Computed values

V5O4(BO3)2 (P21212); r2SCAN+U; mean Bader basin volume (V) 8.4 Å³; mean Bader basin volume (B) 1.5 Å³; mean Bader basin volume (O) 12.8 Å³
Ca2IrSi (R3m, No. 160); r2SCAN+rVV10; volume 27.5 Å³/atom
SrNiZn (P-6m2, No. 187); r²SCAN; field gradient Vzz (Sr) -4.53 ×10²¹ V/m²; field gradient's asymmetry (Sr) 0.00; quadrupole coupling size (Sr) 33.4 MHz; highest NQR line (Sr) 5.56 MHz; field gradient Vzz (Ni) 1.13 ×10²¹ V/m²; field gradient's asymmetry (Ni) 0.00
Y2PtIn8 (P4/mmm, No. 123); r²SCAN; states at Fermi level with spin-orbit coupling 0.36 per eV per atom
Sc6In2B (Fm-3m, No. 225); r²SCAN; bulk modulus 70 GPa
LaMgAuGa2 (Imm2); r²SCAN; wavelength (dip in reflectance) 400 nm; reflectance (dip in reflectance) 53 %
RbTl2HoCl6 (R3, No. 146); r2SCAN+rVV10 shifted to the HSE06 gap; refractive index at long wavelengths 1.80; electronic permittivity 3.24; refractive index at 589 nm 1.84; birefringence at long wavelengths 0.028; birefringence at 589 nm 0.031; Abbe number 29
TiVAl6 (P4/mmm); r²SCAN; resistivity times mean free path along worst axis 15.6 ×10⁻¹⁶ Ω m²; spin polarisation of current -25 %